Calculated properties

| compound | symmetry | system | theory | lattice energy (HSE06, no dispersion correction) [kJ mol⁻¹] |
|---|---|---|---|---|
| S4O12 | P-421c | scheme: MBD, parts: molecules | HSE06 without dispersion (on r²SCAN+D4's structures) | -1.8 |